{"compound": "HfZrO4", "space_group": "Pc", "system": "Al on Hf's site next to Sr on Hf's site, polar orthorhombic phase, Hf and Zr in alternate (001) planes, charge -3", "method": "r2SCAN", "remark": "such values missed their lab check", "defect-induced change in the 1s binding energy of one oxygen atom 3.4 Å from the center of the defect (initial-state model, relative to the perfect crystal) [eV]": -0.81, "O 1s binding energy shift from the defect-free crystal in the initial-state approximation, for one atom 3.6 Å from the defect centre (lower value of 2 site types at this distance) [eV]": -1.19, "initial-state O 1s core-level shift (CLS, binding-energy scale) from pristine bulk for one atom in the shell 3.6 Å from the defect center, higher in value of the shell's 2 site classes [eV]": -0.41, "defect-induced change in the 1s binding energy of one oxygen atom 3.8 Å from the center of the defect (initial-state model, relative to the perfect crystal) [eV]": -0.31, "defect-induced change in the 1s binding energy of one oxygen atom 4.0 Å from the center of the defect (initial-state model, relative to the perfect crystal) [eV]": -0.73, "O 1s binding energy shift from the defect-free crystal in the initial-state approximation, for one atom 4.1 Å from the defect centre (lower value of 2 site types at this distance) [eV]": -0.83}
{"compound": "cubic Y2O3", "space_group": "Ia-3", "system": "Hf on Y's site next to a vacancy of O, charge +1, on the Y site with 6 O at 2.25 to 2.33 Å", "method": "r2SCAN", "remark": "such values missed their lab check", "initial-state chemical shift of the O 1s binding energy with respect to the defect-free host, averaged over 2 atoms located 2.2 Å from the center of the defect [eV]": 0.60, "defect-induced change in the 1s binding energy of one oxygen atom 2.5 Å from the center of the defect (initial-state model, relative to the perfect crystal) [eV]": 0.65, "defect-induced change in the 1s binding energy of one oxygen atom 2.7 Å from the center of the defect (initial-state model, relative to the perfect crystal) [eV]": 0.64, "defect-induced change in the 1s binding energy of one oxygen atom 3.1 Å from the center of the defect (initial-state model, relative to the perfect crystal) [eV]": 0.68, "defect-induced change in the 1s binding energy of one oxygen atom 3.3 Å from the center of the defect (initial-state model, relative to the perfect crystal) [eV]": 0.30, "O 1s binding energy shift from the defect-free crystal in the initial-state approximation, for one atom 3.6 Å from the defect centre (lower value of 2 site types at this distance) [eV]": 0.23}